Simulation summary

Formula & System & Method & Remark & Change in specific resistance relative to the clean grain boundary [fΩ m²] & AR [fΩ m²] & Electron reflection coefficient R (mean) [%] & Landauer conductance per unit area [×10¹⁵ S/m²] \\
\hline
Al at the Σ3 (112)[1-10] symmetric tilt grain boundary (coherent twin) in bcc W & substituting for W, 2.71 solute atoms per nm² & LAK + Landauer transport & the same calculation in r2SCAN missed its lab check on pure metals' clean boundaries; may not be converged & 0.71 & 1.82 & 57.1 & 0.3142 \\
Sc at the Σ11 (332)[1-10] symmetric tilt grain boundary in bcc Mo & substituting for Mo, 1.07 solute atoms per nm² & r²SCAN + Landauer transport & this method missed its lab check on pure metals' clean boundaries; may not be converged & -0.017 & 0.897 & 51.9 & 0.5787 \\